DFT results

We ran TASK on an O vacancy with added N near the interface of amorphous ZrO2 on amorphous Al2O3 (0.1 Å into the amorphous Al2O3 from interface 1) (remark: one site in one model; a metastable level in HSE06; the defect moves or rebonds away from this site; includes a wider rearrangement of the stack; its depth differs with its charge; the same calculation in HSE06 missed its lab check) and found that its Et − Ev (+3/+2), a-ZrO2 is 0.64 eV and its Et − Ev (+2/+1), a-ZrO2 is 1.16 eV.

When V_O near the a-ZrO2/a-SiO2 interface (0.3 Å into the amorphous ZrO2 from interface 1) is calculated with HSE06 (remark: one site in one model; a metastable level; this method missed its lab check), the Et − Ev (+1/0), a-ZrO2 is 2.47 eV.